Compound & Case & Functional & Remark & Result \\
\hline
step Co(CH$_{2}$CHCH$_{2}$)* + O* ⟶ CH$_{2}$CHCH$_{2}$O* + Co* on the Co(0001) slab & - & harmonic transition-state theory on rev-vdW-DF2 & this method missed its lab check on barriers; the saddle is only one stage's, and another may be higher; DFT didn't follow the whole path & log10 k$_{fwd}$ (s⁻¹ per site, unit coverages) at 200 °C -3.7; log10 k$_{fwd}$ (s⁻¹ per site, unit coverages) at 300 °C -0.8; log10 k$_{fwd}$ (s⁻¹ per site, unit coverages) at 400 °C 1.3; log10(k$_{rev}$/s⁻¹) at 300 °C, per site at unit coverages 5.5 \\
a-InGaZnO$_{4}$ (low density, 4.75 g/cc) & Zn atom (bonded to 3 O and 1 H; to 4 O without the defect; 2.14 Å from the defect) at an O vacancy holding one H (charge +1; as H on metal; the missing O was bonded to 1 Ga and 3 Zn; nearest metals Ga at 1.7 Å, Zn at 2.0 Å, Zn at 2.3 Å, Zn at 2.6 Å and Ga at 3.8 Å) & r2SCAN & not checked against measurements; a learned potential made the glass; without the cell's charged background, about 0.2 eV higher per unit of positive charge; with the core hole its sign may differ & initial-state Zn 1s binding energy relative to the average for zinc in the defect-free film 0.69 eV; Zn 1s BE shift (initial state only, same atom, defective minus pristine) 1.04 eV \\
the reaction CHC* → C2* + H* on Mo(111) & - & harmonic transition-state theory on rev-vdW-DF2 & this method missed its lab check on barriers & log₁₀ of the forward rate constant k$_{f}$ (s⁻¹) at 200 °C 9.4; log₁₀ of the forward rate constant k$_{f}$ (s⁻¹) at 300 °C 10.1; log₁₀ of the forward rate constant k$_{f}$ (s⁻¹) at 400 °C 10.6; log10(k$_{rev}$/s⁻¹) at 300 °C, per site at unit coverages 6.4 \\
W–O scission by 2 HF(aq) in the WO$_{2}$(OH)-OWO$_{2}$OH cluster representing WO$_{3}$ & reactants plus 3 explicit H2O, preformed etchant complex conc. 1 M, incoming group attaches to the metal first & r²SCAN-D4/SMD//B3LYP-D4 & this method missed its lab check; the change with temperature is unreliable; rough, as its top isn't a saddle; the metal has fewer neighbors than in many solids, so may react far more easily than its film; the metal may hold too few waters; ωB97M-V's barriers on metals are below measured ones; forms with a further bridge, which can be much lower, were left out & log10 of the reaction rate per bond in 1/s from the Eyring equation at 80 °C with the preassociated etchant complex at 1 M 5.8 \\
dissociation of adsorbed CH$_{3}$C(CH)OH into adsorbed CH$_{3}$C(CH)O and H on the Ni/Si-terminated NiSi(111) surface & - & optB88-vdW//rev-vdW-DF2 & the same calculation in rev-vdW-DF2 missed its lab check & activation barrier relative to the adsorbed reactant 0.69 eV \\
silicon oxidation by aqueous Cl$_{2}$ in the cluster approximation (Si-Si bond of Si(OH)$_{3}$-SiH$_{3}$) & extra explicit H2O: 3, etchant: 1 mol/L, mechanism: one-step oxidation & PBE0-D3(BJ)/SMD//B3LYP-D4 & this method missed its lab check; the change with temperature is unreliable & log10(k$_{Eyring}$/s⁻¹) per bond at 80 °C with 1 mol/L etchant 2.4 \\
C$_{2}$H$_{5}$ on the Al-terminated (100) surface of RuAl & - & rev-vdW-DF2 & - & nearest surface Al distance from adsorbate C 2.02 Å; longest C-H bond length in the adsorbate 1.11 Å; C–C bond distance in the adsorbate 1.53 Å \\
two-atom system of uncharged O and Kr in free space & lowest-lying state found, measured from the free-atom dissociation limit & scalar-relativistic MP2 & not checked against measurements & interatomic potential energy U(r) at r = 0.45 Å 825.5 eV; interatomic potential energy U(r) at r = 0.5 Å 612.8 eV; interatomic potential energy U(r) at r = 0.6 Å 357.5 eV; interatomic potential energy U(r) at r = 0.7 Å 214.5 eV; interatomic potential energy U(r) at r = 0.8 Å 126.7 eV; interatomic potential energy U(r) at r = 0.9 Å 73.73 eV \\